Relaxed structures from a DFT study of the aqueous cleavage of the Si-C bond of SiF3-CH2Cl (a cluster model of a low-k film, as made or after a plasma) by water; 3 further explicit waters

They can include metastable forms and fragments. Learned potentials proposed many of the starting structures.

The products' complex (1 C, 1 Cl, 3 F, 10 H, 4 O and 1 Si atoms, singlet), relaxed in B3LYP-D4 in a continuum of water:
20
pbc="F F F"
F 1.584 -3.314 0.142
Si 0.972 -1.796 0.057
F 2.237 -1.239 1.022
F -0.311 -2.388 -0.89
C -1.963 0.705 -1.104
Cl -3.053 -0.168 0.048
O -0.112 -1.257 1.242
O 1.452 -0.734 -1.149
O 1.511 1.826 -0.103
O 0.281 1.167 1.967
H -2.583 1.387 -1.695
H -1.222 1.253 -0.514
H -1.481 -0.045 -1.739
H 1.005 2.429 -0.67
H 0.903 -0.767 -1.947
H -0.571 1.631 2.053
H 1.542 0.963 -0.591
H 0.079 0.176 1.758
H -1.05 -1.371 1.012
H 0.781 1.54 1.101

An intermediate (1 C, 1 Cl, 3 F, 10 H, 4 O and 1 Si atoms, singlet), relaxed in B3LYP-D4 in a continuum of water:
20
pbc="F F F"
F -1.564 0.013 1.19
Si -1.468 -1.238 -0.008
F -2.932 -1.764 0.529
F -1.509 -2.445 -1.206
C 0.095 -1.912 0.825
Cl 1.394 -2.474 -0.327
O 2.554 0.531 -1.148
O 0.365 1.868 -0.942
O -1.38 -0.029 -1.185
O -0.055 2.228 1.551
H -0.151 -2.787 1.445
H 0.577 -1.165 1.465
H 2.32 -0.388 -0.913
H 3.223 0.793 -0.495
H -0.351 1.159 -1.097
H 1.262 1.377 -1.02
H -0.671 1.463 1.598
H -1.375 -0.37 -2.093
H 0.252 2.13 0.047
H -0.585 3.007 1.784

An intermediate (1 C, 1 Cl, 3 F, 10 H, 4 O and 1 Si atoms, singlet), relaxed in B3LYP-D4 in a continuum of water:
20
pbc="F F F"
F 0.959 0.597 -0.843
Si -0.392 1.293 -0.115
F 0.234 2.846 -0.242
F -1.647 1.773 0.9
C -1.421 1.445 -1.737
Cl -2.969 0.459 -1.815
O 0.737 -2.49 -0.216
O 2.094 -1.035 1.724
O -0.986 -0.525 0.243
O 0.602 1.068 1.495
H -0.85 1.142 -2.624
H -1.752 2.482 -1.876
H -1.846 -0.724 -0.173
H 0.426 -3.388 -0.018
H 1.745 -1.646 1.035
H 1.122 -2.538 -1.107
H 3.018 -0.87 1.479
H -0.361 -1.271 0.001
H 1.216 0.258 1.584
H 0.07 1.124 2.306

An intermediate (1 C, 1 Cl, 3 F, 10 H, 4 O and 1 Si atoms, singlet), relaxed in B3LYP-D4 in a continuum of water:
20
pbc="F F F"
F 0.08 0.308 2.608
Si 1.147 0.975 1.471
F 2.424 0.494 2.377
F 2.195 1.426 0.216
C 0.519 2.736 1.73
Cl -0.767 3.112 0.488
O 0.439 -0.119 0.337
O -1.564 -1.645 0.512
O -1.356 -2.173 -2.194
O 0.814 -0.458 -2.137
H 1.307 3.486 1.586
H 0.046 2.884 2.708
H -0.373 -0.733 0.527
H -2.125 -1.918 -2.73
H -1.582 -1.947 -0.428
H 0.653 0.333 -2.675
H -1.157 -3.086 -2.461
H -1.42 -2.446 1.042
H 0.045 -1.056 -2.304
H 0.675 -0.173 -0.671

The products' complex (1 C, 1 Cl, 3 F, 10 H, 4 O and 1 Si atoms, singlet), relaxed in B3LYP-D4 in a continuum of water:
20
pbc="F F F"
F 0.031 -0.858 -1.994
Si 0.997 0.443 -1.85
F 0.767 0.857 -3.448
F 2.57 0.116 -2.1
C -2.321 -0.284 0.493
Cl -2.595 0.543 2.081
O 0.371 1.838 1.474
O 0.819 -2.544 0.74
O 1.285 -0.107 -0.063
O 0.488 1.91 -1.327
H -3.262 -0.762 0.203
H -1.526 -1.023 0.634
H 0.974 0.499 0.664
H 0.933 2.285 2.127
H 1.483 -3.183 0.432
H -0.477 1.659 1.919
H -0.027 -2.887 0.409
H 1.099 -1.063 0.207
H 0.415 2.08 -0.366
H -2.025 0.48 -0.233
